Calculated properties

compound & space group & theory & remark & result \\
\hline
Au2 Sc1 Si2 Y1 & P3m1 & r2SCAN & - & stiffness matrix element C$_{11}$ 220 GPa; stiffness matrix element C$_{12}$ 100 GPa; stiffness matrix element C$_{13}$ 77.6 GPa; stiffness matrix element C$_{33}$ 123 GPa; stiffness matrix element C$_{44}$ 64.9 GPa; stiffness matrix element C$_{14}$ 3.8 GPa \\
Ag2 Au8 Ge1 & P4/mmm & r2SCAN & - & interband ε$_{2}$ averaged over 800–2500 nm 32 \\
MnSn2SbO8 & Cmmm & r2SCAN+U shifted to the HSE06 gap & - & calculated absorption edge offset above E$_{g}$ 1.44 eV; direct absorption onset at α = 10 μm⁻¹ 4.27 eV; α at 589 nm (direct transitions only) 0.00 per μm; theoretical maximum power conversion efficiency of a 0.5 μm thick solar cell from direct absorption 2.0 % \\
Ga4 La1 Rh1 & Pmma & r2SCAN & - & CIELAB lightness L* 83; color coordinate a* -2; b* (CIELAB color) 5; metric chroma C*$_{ab}$ 5 \\
Al2 Au1 Ca1 Zn1 & Imm2 & r2SCAN & - & electronic DOS at the Fermi energy 0.39 per eV per atom \\
La8 Ni1 Rh2 Ru1 & P2/m & r2SCAN & - & orbital-resolved DOS at E$_{F}$ for La 5d (eV⁻¹ per La atom) 0.96; orbital-resolved DOS at E$_{F}$ for La 4f (eV⁻¹ per La atom) 0.090; orbital-resolved DOS at E$_{F}$ for Ni 3d (eV⁻¹ per Ni atom) 0.23; orbital-resolved DOS at E$_{F}$ for Ru 4d (eV⁻¹ per Ru atom) 0.16; orbital-resolved DOS at E$_{F}$ for Rh 4d (eV⁻¹ per Rh atom) 0.14 \\
N4 Ti3 V2 & C2/m & r2SCAN & metallic, and in good metals electrons carry most of the heat & B/G 1.57; longitudinal wave velocity 9.23 km/s; transverse speed of sound 5.42 km/s; mean sound speed 6.01 km/s; Debye temperature T$_{D}$ 831 K; minimum lattice thermal conductivity κ$_{min}$ 2.4 W/m-K \\
Ni5Ir & Cm & r2SCAN & - & N(E$_{F}$) with SOC 1.39 per eV per atom; cohesive energy per atom with spin-orbit coupling (SOC) 4.82 eV per atom \\